DFT results

[PET-OMat-S (machine-learned potential)] tetragonal Bi2O2Se (bismuth oxyselenide) (I4/mmm), +2% (100) biaxial strain (remark: without LO-TO splitting): maximum zone-center phonon frequency (no LO-TO splitting) = 406 cm^-1
[HSE06] rhombohedral BaCaS2 (R-3m), -0.8% (0001) biaxial strain: lattice constant a = 4.238 Å, unit-cell parameter c = 21.20 Å, volumetric mass density = 3.647 g/cm^3, ⟨d_NN⟩ = 2.968 Å, shortest Ca–neighbor distance in the first coordination shell = 2.914 Å, longest Ca bond length in the first coordination shell = 2.914 Å
[LDA] hexagonal CrGa2 (P6/mmm): net magnetization = 0.9 Bohr magnetons per atom
[r²SCAN+D3(BJ)-ATM] monoclinic Ta2Nb2W4BC3 (Cm): E_form = -0.4 eV per atom
[PBEsol+DMFT] tetragonal MnZn3N (P4/mmm): theoretical band gap = 0.0 eV
[PBEsol] orthorhombic Zr4RuCu (Cmmm): lowest Γ-point phonon frequency excluding acoustic modes (imaginary reported as negative) = 94.62 cm^-1
[r²SCAN+SOC] orthorhombic GaBNAs (Pmc21): E_form = -0.2 eV per atom
[r²SCAN+D3(BJ)] trigonal Cs2LiAlF6 (P-3m1) (remark: without LO-TO splitting): maximum zone-center phonon frequency (no LO-TO splitting) = 693 cm^-1